Calculated properties

2H-tungsten disulfide, freestanding sheet, 1-layer; rev-vdW-DF2; hole mass (harmonic mean over directions) 0.424 m_e
ScGa₂AlN₄ in Cmmm, titanium-on-gallium substitution, substituted fraction x = 1/8; r²SCAN; substitution energy -2.66 eV
LiVTiSe₄ in Cm, (010) slab, film 6.9 angstroms in thickness; HISS (remark: doubtful: this k-mesh is coarse for a metal); electron affinity 4.63 eV
Si₂CGe in Pmc2₁, neutral germanium antisite on the silicon site (site 3 of 4), 32-atom supercell, referenced to the pure elements; GAM (remark: doubtful: it includes the strain energy of another functional's geometry); defect formation energy 0.35 eV
CdZn₆S₇ in R3m, iodine-on-sulfur substitution (site 4 of 7), substituted fraction x = 1/21; MACE-MPA-0 (machine-learned potential); substitution energy 1.08 eV
Nb8In in I4/mmm, (100) surface, 4.9 Å film; HSE (remark: doubtful: it includes the strain energy of another functional's geometry); surface energy 2.69 J/m²
ScRu₄Sn₃ in I4/mmm, (100) slab, film 9.0 angstroms in thickness; HSE (remark: doubtful: it includes the strain energy of another functional's geometry); surface energy 1.79 J/m²
TiTaAl, (10-10) film, about 8 Å thick; GGA-PBEsol; density of states within about 0.2 eV of the Fermi level 0.939 states/eV per atom
pyrite-type GeN₂; HISS; calculated smallest direct gap 5.321 eV
CaIn₃Bi₂ in C2/c; GGA-PBEsol; lattice constant a 11.67 Å; lattice constant b 6.594 Å; lattice constant c 9.696 Å; density 7.899 g/cm³; mean distance to the nearest neighbour 3.144 Å; β of the conventional cell 115.2 °
RbKSb₂S₄ in C2; HSE; energy of formation -0.80 eV per atom
PbFCl-type BaFI; HSE06@PBE; calculated band gap 4.83 eV
A15 V₃Ge in Pm-3n, tin-on-germanium substitution, substituted fraction x = 1/8; GGA-PBEsol; substitution energy 1.18 eV
Li2MoOF5 in Cm, neutral Cu interstitial, 27-atom cell; r2SCAN+D3(BJ)-ATM; net spin moment of the cell 4 μB; largest spin moment on one atom 1.028 μB
Nb3WSeTe7 in Cm, Ta substituting for Nb (site 2 of 3), 1 in 9; HSEsol; density of states within about 0.4 eV of the Fermi level 0.509 states/eV per atom
Ag₂ZnSnS₂Te₂ in Fmm2, lead-on-tin substitution, substituted fraction x = 1/4; r²SCAN; lattice constant a 7.996 Å; lattice constant b 8.675 Å; lattice constant c 12.62 Å; mean distance from the doped site to its 4 nearest neighbours 2.837 Å; change in volume per atom 0.288 %
Cs₄OBr₂ in I4/mmm; HSE; density 3.803 g/cm³; mean distance to the nearest neighbour 3.106 Å; lattice constant a 5.832 Å; lattice constant c 18.16 Å; mean distance from Cs to its nearest neighbour 2.847 Å
CrSeI in P21/m; TM (remark: doubtful); hole mass (harmonic mean over directions) 1.331 m_e
Ba₇Bi₃O₂ in I4/mmm, neutral nitrogen interstitial, 24-atom supercell, referenced to the pure elements; GGA-PBEsol; defect formation energy -0.01 eV
famatinite (Cu₃SbS₄); r²SCAN; density of states within about 0.4 eV of the Fermi level 0.234 states/eV per atom
CaZn₂Al₂ in I4/mmm; MS-PBEl; density of states within about 0.2 eV of the Fermi level 0.337 states/eV per atom
SrY₂S₃ in P-3m1, (11-20) slab, film 7.9 angstroms in thickness; SevenNet-l3i5 (machine-learned potential); surface energy 0.82 J/m²
ordered Hf₀.₅Zr₀.₅S₂ in C2/c, neutral sulfur interstitial, 36 atoms per supercell; r2SCAN+D3(BJ)-ATM; calculated widest gap near the Fermi level 1.311 eV; calculated gap between filled and empty levels 1.311 eV
PtAu3In2 in C2/m; r²SCAN; volume 19.3 Å³ per atom